First-principles data

## In-Ga-O in the amorphous phase (In:Ga at. ratio 1:5), Ga atom (with a share of the trapped electrons; neighbours O at 1.89, 1.94 and 1.95 Å; nearest metal In at 2.62 Å; 2.57 Å from the defect) at interstitial H (charge -1; as a hydroxyl; nearest metals In at 2.5 Å, Ga at 2.6 Å, Ga at 2.6 Å, In at 3.0 Å and Ga at 3.2 Å)
r2SCAN ΔSCF results
remark: not checked against measurements; a learned potential made the glass; metals trap two of the electrons, and in HSE06 such forms are almost never as stable as charge +1; without the cell's charged background, about 0.2 eV higher per unit of positive charge
ΔBE(Ga 2p) relative to the Ga mean in the defect-free film: -0.38 eV

## amorphous phase of In-Ga-Zn-O with 2:1:1 cation stoichiometry, Ga atom (with a share of the trapped electrons; neighbours O at 1.91, 1.96 and 2.05 Å; nearest metal Zn at 2.49 Å; 1.65 Å from the defect) at an O vacancy holding one H (charge -1; as H on metal; the missing O was bonded to 1 Ga and 2 Zn; nearest metals Zn at 1.6 Å, Ga at 1.6 Å, Zn at 2.6 Å, Zn at 2.7 Å and Zn at 3.4 Å)
HSE06 ΔSCF on r2SCAN geometries results
remark: not checked against measurements; a learned potential made the glass; it may ionize in a larger cell; metals trap two of the electrons, and in HSE06 such forms are almost never as stable as charge +1; without the cell's charged background, about 0.2 eV higher per unit of positive charge
ΔBE(Ga 2p) relative to the Ga mean in the defect-free film: -0.43 eV

## In-Ga-O in the amorphous phase (In:Ga at. ratio 1:1), Ga atom (neighbours O at 1.86, 1.92, 1.94, 2.04, 2.10 and 2.21 Å; nearest metal Ga at 2.75 Å), melt-quench model no. 6, without defects
r2SCAN ΔSCF results
remark: not checked against measurements; a learned potential made the glass
ΔBE(Ga 2p) relative to the Ga mean in the defect-free film: -0.26 eV

## In-Ga-O in the amorphous phase (In:Ga at. ratio 1:2), Ga atom (neighbours O at 1.86, 1.91, 2.10 and 2.22 Å; H at 1.55 Å; nearest metal Ga at 2.90 Å; 1.55 Å from the defect) at an O vacancy holding two H (charge +2; as one H on metal and a hydroxyl; the missing O was bonded to 2 In and 1 Ga; nearest metals Ga at 1.9 Å, In at 2.7 Å, Ga at 3.0 Å, Ga at 3.2 Å and In at 3.4 Å)
HSE06 ΔSCF on r2SCAN geometries results
remark: not checked against measurements; a learned potential made the glass; without the cell's charged background, about 0.2 eV higher per unit of positive charge
ΔBE(Ga 2p) relative to the Ga mean in the defect-free film: 0.12 eV

## Ga-Zn-O in the amorphous phase (Ga:Zn at. ratio 5:1), Ga atom (with a share of the trapped electrons; neighbours O at 1.84, 1.91 and 1.97 Å; nearest metal Ga at 2.48 Å; 2.69 Å from the defect) at interstitial H (charge -1; as a hydroxyl; nearest metals Ga at 2.4 Å, Ga at 2.5 Å, Ga at 2.5 Å, Ga at 2.7 Å and Ga at 2.9 Å)
LAK ΔSCF on r2SCAN geometries results
remark: not checked against measurements; a learned potential made the glass; metals trap two of the electrons; includes a lasting rearrangement of the glass; without the cell's charged background, about 0.2 eV higher per unit of positive charge
ΔBE(Ga 2p) relative to the Ga mean in the defect-free film: -0.29 eV

## Al$_{2}$O$_{3}$/GaN(0001) stack, Ga atom (bonded to 4 N at 1.91 to 2.05 Å; 3.2 Å from the defect's centre; 4.3 Å into the GaN from the interface at the N face (000-1) of GaN) at a Ga vacancy (charge +3; 4.2 Å into the GaN from the interface at the N face (000-1) of GaN) in a stack
r2SCAN ΔSCF on HSE06 geometries results
remark: atoms' shifts narrowly missed their lab check; one small model of the interface; the glass has partly ordered; atoms move off their sites; not converged with the cell's size
ΔE$_{B}$(Ga 2p) with respect to the mean E$_{B}$ inside the GaN without the defect: 0.83 eV

## amorphous Ga-Zn oxide (Ga:Zn = 1:5), Ga atom (neighbours O at 1.87, 1.90, 1.91, 1.92 and 2.30 Å; nearest metal Zn at 2.75 Å), defect-free, quenched sample 7
r2SCAN ΔSCF results
remark: not checked against measurements; a learned potential made the glass
ΔBE(Ga 2p) relative to the Ga mean in the defect-free film: 0.19 eV

## Ga-Zn-O in the amorphous phase (Ga:Zn at. ratio 1:1), Ga atom (with a share of the trapped electrons; neighbours O at 1.88, 1.90 and 1.91 Å; nearest metal Ga at 2.41 Å; 4.21 Å from the defect) at interstitial H (charge -1; as a hydroxyl; nearest metals Zn at 2.2 Å, Zn at 2.5 Å, Ga at 2.7 Å, Ga at 2.8 Å and Ga at 3.0 Å)
r2SCAN ΔSCF results
remark: not checked against measurements; a learned potential made the glass; metals trap two of the electrons; without the cell's charged background, about 0.2 eV higher per unit of positive charge
ΔBE(Ga 2p) relative to the Ga mean in the defect-free film: -0.80 eV

## Ga-Zn-O in the amorphous phase (Ga:Zn at. ratio 2:1), Ga atom (neighbours O at 1.85, 1.92, 1.93, 1.93 and 2.07 Å; nearest metal Ga at 2.88 Å; 2.37 Å from the defect) at interstitial H (charge +1; as a hydroxyl; nearest metals Zn at 2.4 Å, Ga at 2.4 Å, Ga at 2.5 Å, Zn at 2.6 Å and Ga at 2.7 Å)
r2SCAN ΔSCF results
remark: not checked against measurements; a learned potential made the glass; without the cell's charged background, about 0.2 eV higher per unit of positive charge
ΔBE(Ga 2p) relative to the Ga mean in the defect-free film: -0.03 eV

## amorphous In-Ga oxide (In:Ga = 3:1), Ga atom (neighbours O at 1.83, 1.83, 1.84 and 1.87 Å; nearest metal Ga at 3.14 Å), defect-free, quenched sample 6
HSE06 ΔSCF on r2SCAN geometries results
remark: not checked against measurements; a learned potential made the glass
ΔBE(Ga 2p) relative to the Ga mean in the defect-free film: -0.11 eV

## amorphous In-Ga-Zn oxide (In:Ga:Zn = 3:2:1), Ga atom (neighbours O at 1.83, 1.83, 1.86 and 1.92 Å; nearest metal Zn at 2.90 Å; 2.47 Å from the defect) at interstitial H (charge +1; as a hydroxyl; nearest metals Ga at 2.5 Å, In at 2.6 Å, Ga at 2.6 Å, In at 2.7 Å and In at 2.8 Å)
r2SCAN ΔSCF results
remark: not checked against measurements; a learned potential made the glass; without the cell's charged background, about 0.2 eV higher per unit of positive charge
ΔBE(Ga 2p) relative to the Ga mean in the defect-free film: -0.07 eV

## pseudomorphic Al$_{0.25}$Ga$_{0.75}$N/GaN(0001), Ga atom (bonded to 4 N at 1.95 to 1.96 Å; 3.4 Å from the defect's centre; 4.2 Å into the Al0.25Ga0.75N from the interface at the Ga face (0001) of GaN) (the higher in binding energy of 2 such) at interstitial H (charge +1; 5.3 Å into the Al0.25Ga0.75N from the interface at the Ga face (0001) of GaN) in a stack
r2SCAN ΔSCF on HSE06 geometries results
remark: atoms' shifts narrowly missed their lab check; one small model of the interface; the alloy is an ordered stand-in; includes this model's interface dipole
ΔE$_{B}$(Ga 2p) with respect to the mean E$_{B}$ inside the GaN without the defect: 0.42 eV

## amorphous phase of In-Ga-Zn-O with 1:3:6 cation stoichiometry, Ga atom (with a share of the trapped electrons; neighbours O at 1.86, 1.91 and 1.93 Å; nearest metal Ga at 2.43 Å; 2.82 Å from the defect) at an O vacancy holding one H (charge -1; as H on metal; the missing O was bonded to 1 Ga and 3 Zn; nearest metals Zn at 1.9 Å, Zn at 2.0 Å, Ga at 2.1 Å, Zn at 2.7 Å and Ga at 2.8 Å)
r2SCAN ΔSCF results
remark: not checked against measurements; a learned potential made the glass; metals trap two of the electrons, and in HSE06 such forms are almost never as stable as charge +1; without the cell's charged background, about 0.2 eV higher per unit of positive charge
ΔBE(Ga 2p) relative to the Ga mean in the defect-free film: -0.24 eV

## Al$_{2}$O$_{3}$ on the cation-terminated (001) face of In$_{0.5}$Ga$_{0.5}$As, Ga atom (bonded to 1 F at 1.79 Å, 1 O at 1.89 Å and 2 As at 2.45 to 2.54 Å; bonded to the added F; 0.6 Å into the In0.5Ga0.5As from the interface) at a Ga dangling bond (backed by two As and one O) with added F (charge 0; 0.1 Å into the In0.5Ga0.5As from the interface) in a stack
HSE06 ΔSCF results
remark: atoms' shifts narrowly missed their lab check; one small model of the interface; the alloy is an ordered stand-in
ΔE$_{B}$(Ga 2p) with respect to the mean E$_{B}$ inside the In$_{0.5}$Ga$_{0.5}$As without the defect: 0.32 eV

## amorphous-Al$_{2}$O$_{3}$/β-Ga$_{2}$O$_{3}$($\bar{2}$01) stack, Ga atom (bonded to 5 O at 1.86 to 2.02 Å; 2.4 Å from the defect's centre; at the interface) at an O vacancy (charge +2; 0.8 Å into the β-Ga2O3 from the interface) in a stack
HSE06 ΔSCF results
remark: atoms' shifts narrowly missed their lab check; one small model of the interface; the glass has partly ordered; includes a wider rearrangement of the stack
total Ga 2p core-level shift referenced to the mean line of defect-free β-Ga$_{2}$O$_{3}$: 1.13 eV

## amorphous form of Ga$_{2}$O$_{3}$, Ga atom (neighbours O at 1.91, 1.91, 1.92 and 1.99 Å; H at 1.64 Å; nearest metal Ga at 2.75 Å; 1.64 Å from the defect) at an O vacancy with one H 2.6 Å away (charge -1; as H on metal; the missing O was bonded to 4 Ga; the metals nearest to the vacant site are Ga at 1.5 Å, Ga at 1.8 Å, Ga at 2.3 Å, Ga at 2.3 Å and Ga at 3.3 Å)
HSE06 ΔSCF on r2SCAN geometries results
remark: not checked against measurements; a learned potential made the glass; metals trap two of the electrons; without the cell's charged background, about 0.2 eV higher per unit of positive charge
ΔBE(Ga 2p) relative to the Ga mean in the defect-free film: -0.28 eV